First-principles data

* H interstitial in an amorphous Ga-Zn mixed oxide (Ga:Zn = 5:1 by moles of metal), q = +1, hydroxyl site: O coordinated by Ga (1.84 Å), Ga (1.89 Å), next O 1.41 Å away from H: r2SCAN (remark: a learned potential made the glass; this method's wavenumbers just missed their lab check) O-H stretching vibration wavenumber without anharmonic correction 2237 cm⁻¹, d(O–H) 1.044 Å, q_Bader(H) 0.64 e
* bare W(110), C atom (in C2H5Al; bonded to 3 H and C) of reacted AlEt3 (split into C2H5Al (on W) and 2 × C2H5 (on W)), coverage 0.88 per nm²: RPBE ΔSCF on r2SCAN+rVV10 geometries (remark: not checked against measurements; other products may be lower; the hole is probably overscreened in this small cell; a charge-transfer final state, so the main line may lie higher) core-level C 1s binding-energy shift (relative to C bonded to 3 H and C in gaseous AlEt3, after adding the adsorbate-free surface's work function) -0.47 eV
* Cu(iPr-amd) adsorbed on Cu(111), iPr-amd: N,N'-diisopropylacetamidinate: rev-vdW-DF2 ΔE_ZPE upon adsorption 0.03 eV, q_ads (Bader) -0.15 e, adsorbate-induced work function change, one adsorbate per 1.41 nm² -0.93 eV, highest harmonic wavenumber of the adsorbate 3078 cm⁻¹
* β-Si3N4(0001) slab carrying 6.0 OH and 6.0 NH surface groups per nm², reaction O-H* + Ru(acac)2(CO)2 → O-Ru(acac)(CO)2* + Hacac (Ru(acac)2(CO)2 = bis(acetylacetonato)dicarbonylruthenium), at a gas pressure of 10 Pa, in a 1.50 nm² simulation cell: transition-state theory on rev-vdW-DF2//r2SCAN+rVV10 (remark: this method missed its lab check on sticking probabilities; the saddle may be that of another motion; the slab has a lower form) kB T² d ln k/dT for the reaction from the adsorbed state at 250 °C 1.14 eV, decadic logarithm of the rate coefficient in s⁻¹ for reaction out of the adsorbed state at 250 °C 2.2, base-10 logarithm of the reverse rate coefficient in s⁻¹ at 250 °C 10.2, log10 of the reaction probability at 250 °C -11.3
* clean Si(001)-2×1, band of the rock of CH3 bonded to Si (mixed with the wag of SiH2 bonded to C and Ge; 2 modes per cell) at the reacting site after the step SiH3CH3(g) → SiH2CH3* + H* (at the two atoms of one dimer (bare Si and bare Ge)), 2.4 nm² cell: PBEsol (remark: not checked against measurements; the product may have lower forms) IR intensity per cell with the field normal to the surface 110 km/mol
* cubic diamond (C), boron-vacancy pair (B_C–V_C), lowest-energy configuration for each charge state: HSE06 (+/0) charge transition level above the VBM 0.84 eV, dε(+1/0)/dP, referenced to the VBM 0 meV/GPa, pressure derivative of the (+1/0) level depth below the conduction-band minimum 6 meV/GPa
* TaAs (I4_1md, tetragonal), freestanding (112) thin film (t = 1.8 nm), 16-atomic-layer slab, asymmetrically terminated, topmost layer Ta: r2SCAN (remark: magnetic here, unlike the bulk, perhaps spuriously; functionals differ widely on its moments) largest local magnetic moment on any atom 0.57 μ_B, minimum local magnetic moment (negative if antiparallel to the largest) -0.02 μ_B, net magnetic moment per 32-atom cell (sum of atomic moments) 2.30 μ_B
* (010) surface of β-Ga2O3, hydroxylated with 5.8 terminal and 5.8 bridging OH groups per nm², following replacement of 11.6 of these groups per nm² with chlorine atoms, A = 1.37 nm² per surface cell: r2SCAN+rVV10 (remark: a rebuilt layer, which a real surface needn't reach) broken back-bond count per simulation cell 6